Computed values

AlCu2FeO4 in P-3m1, trigonal, (10-10) face, 7.3 Å film; r2SCAN; electron affinity 4.83 eV
Rb2HfF6 in P-3m1, (11-20) surface, 9.1 Å film; HSE06; electron affinity 1.77 eV
AlF6Fr2Tl in Fm-3m, cubic, (110) face, 9.6 Å film; PBEsol; electron affinity 2.32 eV
CdMgS2, (010) slab, about 13 Å thick; HISS; electron affinity 3.40 eV